| Crystal | Space group | System | Functional | Result |
|---|---|---|---|---|
| Sn7GaCu8Mg8 | F-43m | - | r2SCAN | net moment 0.00 μB/atom |
| Tl2WO6Te(100) slab | P213 | - | r2SCAN | surface energy 0.23 J/m2 |
| MgCu2O4 | I41/a | - | r2SCAN+U | shear modulus 71 GPa; Young's modulus 183 GPa |
| Al2Ge3O9 | C2/c | - | HSE06 | energy of formation -2.17 eV/atom |
| In2PtBa2As3 | P-6m2 | - | r2SCAN+rVV10 | shear modulus 30 GPa; Young's modulus 77 GPa |
| AlMn3V4 | R3m | - | r2SCAN | mean linear thermal expansion at 300 K in the full quasi-harmonic approximation by r2SCAN 14.4 10⁻⁶/K; share of the positive part of the expansion at 300 K that modes with a negative Grüneisen parameter cancel, by r2SCAN 0.00 % |
| HfRaSe3 | Pnma | temperature: 300 | Boltzmann equation in r2SCAN+rVV10 | mean lattice thermal conductivity in r2SCAN with dispersion forces at 300 K 0.93 W/(m K); lattice thermal conductivity in its worst direction at 300 K by the Boltzmann equation in r2SCAN 0.48 W/(m K); ratio of the best direction's lattice thermal conductivity to the worst's at 300 K by the Boltzmann equation in r2SCAN 3.73; mean width of the phonons, as a share of their frequency, at 300 K by the Boltzmann equation in r2SCAN 5.68 %; share of the lattice thermal conductivity that is tunnelling between modes at 300 K by the Boltzmann equation in r2SCAN 21.43 % |
| VTiO3 | R3c | - | r2SCAN, quasi-harmonic to first order | mean linear thermal expansion at 300 K by r2SCAN 6.3 10⁻⁶/K; mean linear thermal expansion from 300 to 1000 K by r2SCAN 7.8 10⁻⁶/K; mean Grüneisen parameter at 300 K by r2SCAN 1.28; thermal pressure coefficient at 300 K by r2SCAN 3.92 MPa/K |
| CoZn | Pmma | - | r2SCAN | volume 12.0 Å³/atom |
| YHfONTe | P-3m1 | - | r2SCAN | energy of formation -2.37 eV/atom |
| Al2Ba4NaB8O18Cl3 | P42nm | - | r2SCAN | largest longitudinal piezoelectric stress coefficient 0.33 C/m²; largest longitudinal piezoelectric strain coefficient 2.6 pC/N; largest longitudinal piezoelectric voltage coefficient 42.3 mV m/N; largest piezoelectric shear coefficient 2.7 pC/N; hydrostatic piezoelectric coefficient 1.5 pC/N; largest coupling of a longitudinal thickness vibration 1.3 % |
| Sn5PbO12 | Cmmm | - | an optimally tuned hybrid with spin-orbit coupling | computed band gap 2.85 eV |
| Zn2HgS3 | Imm2 | wavelength: 405, thickness: 500, diameter: 20, bias: 1.2, gap: HSE06, bands: semilocal | HSE06, with r2SCAN's spin-orbit correction | computed band gap in the photodiode 2.00 eV |
| Sn2ZrO6 | Cmmm | - | r2SCAN | computed band gap 2.51 eV |
| NaFePO4 (sodium iron(II) phosphate) | Pna21 | - | r2SCAN+U, with HSE06's ε∞ | highest vibration at Γ, with the longitudinal shift 1152 cm⁻¹; polar coupling factor 1/ε∞ − 1/ε0 0.254 |
| Zn7Be2As6 | P21 | - | r2SCAN | bulk modulus 74 GPa |
| hexagonal GaYO3(10-10) slab | P63cm | - | r2SCAN | surface energy 1.10 J/m2 |
| WGa10O15Se2 | Pm | - | HSE06+D3 | density 6.65 g/cm³; energy above competing phases 33 meV/atom |
| AgCa2O3 | P-1 | gap: HSE06, wavelength: 589, thickness: 30 | r2SCAN with independent particles and HSE06's gap, at long wavelengths | long-wave refractive index by independent particles 2.40; long-wave birefringence by independent particles 1.035 |
| CuTa3O8 | P21/c | - | HSEsol | volume 11.5 Å³/atom |
| Tl2SiF6 (thallium fluorosilicate) | P-3m1 | - | r2SCAN+rVV10 | volume 14.8 Å³/atom |
| RuWTa2 | Fm-3m | - | r2SCAN | shear modulus 128 GPa; Young's modulus 332 GPa |
| Lu2ZnS4 | P3m1 | - | r2SCAN+rVV10 | volume 22.2 Å³/atom |
| Al9Co2Sr(10-10) slab | P6/mmm | no spin | r2SCAN | work function 3.58 eV |